According to r²SCAN+rVV10//rev-vdW-DF2, the reaction NH3* + Br* → NH2* + HBr* on Si-terminated C49-TiSi2(021) (axes a < c < b) (remark: the same calculation in rev-vdW-DF2 missed its lab check) has an activation barrier from the separately adsorbed reactants of 1.17 eV. At the r2SCAN meta-GGA level, Fe on Si's site at the 30° Shockley partial in Si (space group Fd-3m) (Burgers vector 1/6⟨112⟩, line along ⟨110⟩, glide plane (111), core structure: glide set, with its core atoms paired along the line, one defect per 15.4 Å of line) (remark: not checked against measurements) shows a transition level above the bulk valence band (0/-1, at the core) of 0.37 eV, a transition level above the bulk valence band (+1/0, in the bulk) of 0.07 eV and a transition level above the bulk valence band (0/-1, in the bulk) of 0.34 eV. At the transition-state theory with Eckart tunneling on PW6B95-D3(BJ)//ωB97X-D3(BJ) level, the gas-phase ligand exchange Ir(EtCp)(chd) + AlCl3 → Ir(chd)Cl + Al(EtCp)Cl2 (chd: 1,3-cyclohexadiene) (remark: not checked against measurements; in ωB97M-V at 300 °C it's limited by the products' separation, so only an upper bound) shows a log10 of the rate constant in cm³ molecule⁻¹ s⁻¹ (100 °C, high-pressure limit) of -27.8, a log10 of the rate constant in cm³ molecule⁻¹ s⁻¹ (200 °C, high-pressure limit) of -23.7, a log10 of the rate constant in cm³ molecule⁻¹ s⁻¹ (300 °C, high-pressure limit) of -20.9 and a log10 of the rate constant in cm³ molecule⁻¹ s⁻¹ (400 °C, high-pressure limit) of -19.0. According to r²SCAN+rVV10, a Cl atom (bonded to Si of the surface; Cl-surface Si 2.12 Å) of reacted GeCl4 (split into Cl3Ge (on Ni and Si) and Cl (on Si)) on clean NiSi(010) (Pnma setting, b the shortest axis) (θ = 0.89 nm⁻²) (remark: the thin slab distorts; the surface is metastable, as it has a lower form; other products may be lower) has a height above the adsorbate-free surface's top heavy atom of 2.0 Å. According to GGA-PBEsol, layered hexagonal (held flat) Al0.75Sc0.25N with compensating vacancies on 4.17% of the cation sites and compensating vacancies on 4.17% of the N sites (fully relaxed, single Al34Sc12N46 SQS) (remark: the same calculation in HSE06 missed its lab check) has a calculated band gap (counting any defect levels) of 1.20 eV. According to scalar-relativistic r²SCAN, an isolated neutral K–W atom pair (lowest-energy electronic state found) has an energy of the next electron configuration found above the lowest (1.2 Å apart) of 0.73 eV, an energy of the next electron configuration found above the lowest (1.3 Å apart) of 0.49 eV, an energy of the next electron configuration found above the lowest (1.4 Å apart) of 0.34 eV, an energy of the next electron configuration found above the lowest (1.5 Å apart) of 0.01 eV, an energy of the next electron configuration found above the lowest (1.6 Å apart) of 0.16 eV and an energy of the next electron configuration found above the lowest (1.8 Å apart) of 0.29 eV. At the LAK on r²SCAN+rVV10 geometries level, 2H-phase WSe2 (P63/mmc) with 1.56% As-for-Se substitution (dopant concentration 5.0×10²⁰ cm⁻³) (bulk layered structure, periodically repeated neutral impurities, r2SCAN+rVV10 lattice of the pure host, spin-orbit coupling not included) (remark: not checked against measurements) shows a shift of the valence band edge on doping (aligned at the host's cores) of 0.063 eV, a spectral weight kept by the valence band edge of 97 %, a share of the valence band edge on As of 1.9 %, a shift of the conduction band edge on doping (aligned at the host's cores) of 0.023 eV, a spectral weight kept by the conduction band edge of 99 % and a share of the conduction band edge on As of 0.2 %. At the r²SCAN+rVV10 level, ZrO2:Sn (Pca2₁, Sn on 12.5% of cation sites) (zero stress, single Zr28Sn4O64 SQS, homogeneous polarization switching via Pbcm, O ions crossing the cation planes) shows a mean travel of the anions relative to the cations of 0.739 Å and an effective charge of an anion over its travel of -2.04 e.